Simulation summary

monoclinic ZnGa₂ in C2/m | LDA | D(E) averaged from about 0.2 eV below to about 0.2 eV above EF 0.353 states/eV per atom
α-cristobalite SiO₂, (110) biaxial strain, ε = -1% | r²SCAN | calculated bandgap 6.38 eV [experiment: unstrained SiO2 (phase not stated): band gap 9.0 eV (indirect)]
monoclinic BiSb₃STe₅ in Pm | SevenNet-0+D3(BJ) (machine-learned potential) | softest optical mode frequency at q = 0 (negative if unstable) 33.17 cm-1
trigonal HgMg₂SSe₂ in P3m1 | r2SCAN+SOC | CBM effective mass 0.14 m_0
rhombohedral ErCsS₂ in R3̄m, (0001) biaxial strain, ε = -1.2% | HSE06 | magnetic moment 0.75 μB/atom
orthorhombic HfYB₄ in Immm | LDA | D(E) averaged from about 0.2 eV below to about 0.2 eV above EF 0.207 states/eV per atom
monoclinic Sn₂Ca₄TeSe₅ in C2/m | r²SCAN | cell parameter a 22.32 Å | lattice constant b 4.278 Å | unit-cell edge length c 7.428 Å | crystal density 4.568 g/cm^3 | nearest-neighbor distance averaged over all atoms 2.983 Å | β angle of the conventional unit cell 109.4 degrees
monoclinic SnAg₂Pd₃ in P2/m | HSE06 | atomic volume 16.7 Å3/atom
trigonal ScK₂CsP₂O₈ in P3̄m1, uniaxial ε_[112̄0] = +2.4%, ε⊥ = 0 | r²SCAN | softest optical mode frequency at q = 0 (negative if unstable) 57.52 cm-1 | average ε∞ 2.833 | orientationally averaged refractive index in the long-wavelength limit 1.683
trigonal Ca₂BaSb₂ in P3̄m1 | HLE17 | CBM effective mass 0.72 m_0
monoclinic Au₂RbCs₃Sb₂ in Pm | r2SCAN+SOC | directional harmonic mean hole mass ⟨1/mh*⟩⁻¹ 1.198 m_0
monoclinic Zn₂Mg₂S₃Se in Pm, uniaxial ε_[010] = +1.6%, ε⊥ = 0 | HSE06 | calculated bandgap 3.37 eV
W3Mo in Pmm2 | SevenNet-0 (machine-learned potential) | ΔHf -0.08 eV per atom
tetragonal Co₂ZrSi₂ in I4/mmm | r²SCAN | atomic volume 13.3 Å3/atom
tetragonal SnSrK₂S₄ in I4̄2m, (001) biaxial strain, ε = -1.5% | r²SCAN | strain perpendicular to the (001) plane 0.416 %
HfSnSe2Te2 in C2/m | HSE06+D3(BJ) | calculated bandgap 0.00 eV
trigonal Mo₃ZrS₅Te₃ in P3m1 | r2SCAN+D3(BJ) | magnetic moment 0.07 μB/atom
B2 AlPd, +2.4% (001) biaxial strain, out-of-plane dimension fixed | HSE06 | calculated bandgap 0.00 eV
HfIrCu in Cmcm | r²SCAN | ΔHf -0.67 eV per atom
orthorhombic LaInSiSn in Pmmm | PET-OMAD-S (machine-learned potential) | atomic volume 23.8 Å3/atom
TiTa2V3C3 in P3m1 | PBEsol | softest optical mode frequency at q = 0 (negative if unstable) -58.28 cm-1
Zn4Si in Im-3m | HSE06 | D(E) averaged from about 0.2 eV below to about 0.2 eV above EF 0.282 states/eV per atom
trigonal AlGa₅N₂P₄ in P3m1, (112̄0) biaxial strain, ε = +1.6% | LDA | calculated bandgap 0.00 eV
InGaBAlP4 in Pm, -3.6% uniaxial strain along [001], other dimensions held | HSE06 | calculated bandgap 1.28 eV